Simulation summary

ordered Hf₀.₅Zr₀.₅O₂ (P2₁/c, monoclinic), species: F2
functional: r2SCAN
exothermicity of the F₂ uptake reaction: 4.50 eV per molecule
gravimetric F₂ uptake in the first step: 22.8 %